Calculated properties

Formula	Symmetry	Functional	Remark	B/G	Longitudinal sound velocity [km s⁻¹]	S-wave velocity V_S [km s⁻¹]	Debye sound velocity v_D [km s⁻¹]	Debye characteristic temperature [K]	Glass limit of κ_lat [W/m-K]
SrMg3Pt	P21/m	DFT (r2SCAN)	metallic, and in good metals electrons carry most of the heat	3.00	3.39	1.63	1.83	187	0.44
monoclinic LaAuC2O6	C2/c	DFT (r2SCAN)	-	3.63	4.38	1.97	2.22	271	0.78
cubic AuNi4Sc	F-43m	DFT (r2SCAN)	metallic, and in good metals electrons carry most of the heat	2.09	5.35	2.89	3.23	409	1.1
monoclinic Ta2HfSe4S2	Pm	r2SCAN+rVV10	metallic, and in good metals electrons carry most of the heat	1.83	3.22	1.81	2.02	213	0.48
trigonal In2Au5Sb2	P-3m1	DFT (r2SCAN)	metallic, and in good metals electrons carry most of the heat	6.34	2.97	1.07	1.22	128	0.36
tetragonal Al3AgPd2	P4/mmm	DFT (r2SCAN)	metallic, and in good metals electrons carry most of the heat	2.95	5.31	2.56	2.88	350	0.96
monoclinic VNaTeO5	P2_1/c	DFT (r2SCAN)	-	1.59	4.12	2.41	2.68	332	0.86
monoclinic C4H3N2O3PZn	P2_1/c	r2SCAN+rVV10	-	2.11	4.41	2.38	2.65	361	1.1
triclinic C16H20Cl2NiO10	P-1	r2SCAN+rVV10	-	2.35	3.76	1.96	2.19	305	0.94
monoclinic Ba3NSe	C2/c	r2SCAN+rVV10	-	2.21	2.86	1.52	1.70	154	0.30
monoclinic AgLa6Te5	C2/m	r2SCAN+rVV10	metallic, and in good metals electrons carry most of the heat	2.24	3.76	1.99	2.22	206	0.42
FeRhF6	R-3	r2SCAN+U	-	1.15	4.47	2.83	3.11	404	1.1
orthorhombic Cr2SeS2	Immm	DFT (r2SCAN)	-	1.64	5.81	3.36	3.73	417	0.98
Sc2ZrCoCu2Al3	Amm2	DFT (r2SCAN)	metallic, and in good metals electrons carry most of the heat	2.18	6.03	3.22	3.60	422	1.1
tetragonal Mn2La2SrO7	I4mm	r2SCAN+U	metallic, and in good metals electrons carry most of the heat	1.91	6.45	3.58	3.99	507	1.4
triclinic C3H3O2N4I	P-1	r2SCAN+rVV10	-	2.24	3.01	1.59	1.78	229	0.64